Calculated properties

formula; functional; breaking Rh-Cl bond distance at the TS [Å]; dTS(Cl-B), forming bond [Å]; magnitude of the TS imaginary frequency with the slab atoms held fixed [cm⁻¹]; net Bader charge of the adsorbate at the transition state [e]; zero-point energy correction to the forward activation energy [eV]
RhCl(PF3)2* + B* → Rh(PF3)2* + BCl* on Rh(111); rev-vdW-DF2; 2.53; 2.50; 41; 0.11; 0.00